| formula | theory | d_Y-Br (central atom-ligand bond) [Å] | intrinsic atomic orbital partial charge on the central yttrium [e] | atoms-in-molecules (AIM) charge of the central Y atom [e] |
|---|---|---|---|---|
| gaseous YBr2 | PBE0-D3(BJ) | 2.569 | 0.79 | 1.44 |